Computed values

Task: estimate the r²SCAN+rVV10 result for MoO2Cl2 adsorbed on a full inhibitor layer of pivalic acid (bound by tBuCOOH + OH* → C5H9O2* + H2O; 3.6 per nm²), less one molecule per cell, on OH-terminated amorphous Al2O3 (7.2 OH nm⁻²) (1.11 nm² of surface per supercell) (remark: not checked against measurements; one patch of a glass that a learned potential made; the slab has a lower form).
Answer: molecular adsorption energy (negative if bound) -1.14 eV

Q: What does HSE06 (partly with r²SCAN force constants) + T-matrix and Boltzmann transport give for hafnium on the silicon site (HfSi) in beta-silicon carbide (charge-neutral) (remark: the same calculation in r2SCAN missed its lab check; from a small supercell, whose images affect the defect strongly)?
A: The lattice thermal conductivity at 300 K (1e17 defects/cm³) is 534 W/(m K), the lattice thermal conductivity at 300 K (1e18 defects/cm³) is 498 W/(m K), the lattice thermal conductivity at 300 K (1e19 defects/cm³) is 380 W/(m K) and the lattice thermal conductivity at 300 K (1e20 defects/cm³) is 173 W/(m K).